Task: estimate the r²SCAN result for incorporated water (one molecule, as H2O or two hydroxyls) in InGaZnO4 glass cooled at 270 K ps⁻¹ (charge 0, as two hydroxyls, with O bonded to Zn at 2.00 Å, Zn at 2.06 Å, Ga at 2.11 Å, and O bonded to Zn at 2.06 Å, In at 2.11 Å) (remark: a learned potential made the glass).
Answer: highest harmonic wavenumber of the defect's atoms, with the host held 3785 cm-1 and mean Bader charge of that O -1.25 e